Simulation summary

- Cs$_{2}$LaAgI$_{6}$ (space group P$\bar{3}$m1, No. 164), (10$\bar{1}$0) face, 7.2 Å film: MACE-MPA-0 (machine-learned potential) surface energy 0.04 J/m²
- AgSnMnTe3 (space group P21/m), (010) surface, 8.1 Å film: PBEsol surface energy 0.37 J/m²
- Ir$_{3}$Pt (space group R$\bar{3}$m, No. 166), (11$\bar{2}$0) face, 5.5 Å film: HSE06 (remark: doubtful: it includes the strain energy of another functional's geometry) surface energy 3.00 J/m²
- CoPdNi$_{3}$ (space group Cm, No. 8), (010) face, 5.1 Å film: HSE06 (remark: doubtful: it includes the strain energy of another functional's geometry) surface energy 1.64 J/m²
- BaMgPF (space group P4/nmm, No. 129), (100) face, 8.6 Å film: PET-MAD-S 1.6 (machine-learned potential) surface energy 0.87 J/m²
- Nb$_{8}$W (space group I4/mmm, No. 139), (110) face, 6.9 Å film: r²SCAN+SOC (remark: doubtful: it includes the strain energy of another functional's geometry) surface energy 2.27 J/m²
- FeCo$_{4}$Ni$_{8}$ (space group C2/m, No. 12), (100) face, 11.7 Å film: AM05 (remark: doubtful: it includes the strain energy of another functional's geometry) surface energy 3.39 J/m²
- LaNiBi (space group F$\bar{4}$3m, No. 216), (110) face, 7.0 Å film: r²SCAN+rVV10 surface energy 1.16 J/m²
- SrAl$_{2}$Te$_{4}$ (space group I422, No. 97), (100) face, 16.4 Å film: PET-OMAD-S (machine-learned potential) surface energy 0.18 J/m²
- gallium orthoniobate (GaNbO$_{4}$) (space group Pnc2, No. 30), (010) face, 9.3 Å film: SevenNet-l3i5 (machine-learned potential) surface energy 1.05 J/m²
- Ni3Sn-type La3Al (space group P63/mmc), (0001) surface, 13.4 Å film: WC (remark: doubtful: it includes the strain energy of another functional's geometry) surface energy 1.01 J/m²
- Cd3HgS2Te2 (space group P3m1), (11-20) surface, 8.7 Å film: r2SCAN surface energy 0.19 J/m²
- Ca$_{2}$Pd$_{2}$Bi (space group C2/c, No. 15), (100) face, 4.9 Å film: MACE-MPA-0 (machine-learned potential) surface energy 0.73 J/m²
- Mg$_{2}$La$_{3}$In (space group P4/mmm, No. 123), (110) face, 8.3 Å film: HISS (remark: doubtful: it includes the strain energy of another functional's geometry) surface energy 0.83 J/m²
- USiS (space group P4/nmm), (100) surface, 9.3 Å film: SevenNet-0 (machine-learned potential) surface energy 1.12 J/m²
- YZrGe (space group P4/nmm, No. 129), (100) face, 8.3 Å film: HSE12s (remark: doubtful: it includes the strain energy of another functional's geometry) surface energy 1.59 J/m²